Simulation summary

ordered In0.75Al0.25P0.75Sb0.25 in Pm was studied in PET-OMAD-S (machine-learned potential), where its volume per atom equals 26.1 Å^3/atom.
Within DFT-PBEsol, SrSn2Se3 in Immm is found to have a volume per atom of 27.7 Å^3/atom.
Within hybrid DFT (HSE06), InSbCl6 in C2/m is found to have a computed Eg (direct) of 2.831 eV.
RuPdSi in P4/nmm (at the lattice parameters of CoPdSi) was studied in hybrid DFT (HSE06), where its D(E) averaged from about 0.2 eV below to about 0.2 eV above EF equals 0.538 states/eV per atom.